Simulation summary

Crystal, Case, Theory, Remark, "Equilibrium defect charge at EF − EV = 0, referenced to the 4H-SiC valence band [e]", Equilibrium defect charge with EF aligned to the bottom of the conduction band of 4H-SiC [e]
C interstitial near the nitrided SiO2/4H-SiC interface on the polar (0001) and (000-1) faces, "5.4 Å into the 4H-SiC from interface 2, the C face, (000-1), of 4H-SiC against nitrided SiO2, bonded to 1 C + 2 Si at charge +2, bonded to 4 Si at charge -2", TASK, one site in one model; shallow levels aren't counted; the defect moves or rebonds away from this site; its depth differs with its charge, 2, -2